Simulation summary

r2SCAN+rVV10 run on BaNiGe2 in R-3m, (11-20) slab, thickness t = 8.1 Å finished: vacuum work function = 3.13 eV
r²SCAN run on GdNi2O4 in I41/a, neutral interstitial oxygen (O_i), supercell of 28 atoms finished: D(E) averaged from about 0.4 eV below to about 0.4 eV above E_F = 0.275 states/eV per atom, spin polarization around the Fermi energy = -58.37 %, total magnetization of the cell = 32 μ_B, largest local magnetic moment (spin contribution) = 6.748 μ_B
r²SCAN run on Ru2CoNiAl4 in I4/mmm, (100) slab, thickness t = 6.2 Å finished: avg. NN distance r_NN = 2.480 Å, z_max − z_min of the slab's atomic positions = 4.200 Å, smallest interatomic separation = 2.406 Å
r²SCAN run on Pb3Sn2SeTe4 in Imm2, (100) slab, thickness t = 6.7 Å finished: avg. NN distance r_NN = 3.051 Å, z_max − z_min of the slab's atomic positions = 4.513 Å, smallest interatomic separation = 2.760 Å
HSE06 run on HfPd3Te7Se in P3m1 finished: D(E) averaged from about 0.4 eV below to about 0.4 eV above E_F = 0.345 states/eV per atom
rev-vdW-DF2 run on ordered TiPtS3Te0.5Se0.5 in P1 (remark: doubtful: the gap is so narrow that the bands may be crossed or inverted) finished: computed E_gap = 0.13 eV
PBEsol run on Sc3Au2Cu in P4/mmm, (101) slab, thickness t = 6.3 Å finished: surface energy γ = 1.60 J/m²
PBEsol run on Sc2TiRh5B2 in P4/mbm, selenium dopant on a boron site (Se_B), site fraction 1/8 finished: substitutional energy = 1.71 eV
PBEsol run on Au2Sn3 in P63/mmc finished: D(E) averaged from about 0.2 eV below to about 0.2 eV above E_F = 0.437 states/eV per atom
HSE06 run on Cd6SSe5 in P31m, neutral S-on-Se antisite (site 1 of 2), 36-atom cell finished: computed widest band gap in the vicinity of the Fermi level = 1.633 eV, computed HOMO-LUMO energy gap ΔE_HL = 1.633 eV
PBEsol run on CeScSb in I4/mmm, (001) slab, thickness t = 8.1 Å finished: total magnetic moment per atom = 0.81 μB per atom
r²SCAN run on V2Ir9Ni in P4/mmm finished: D(E) averaged from about 0.4 eV below to about 0.4 eV above E_F = 0.828 states/eV per atom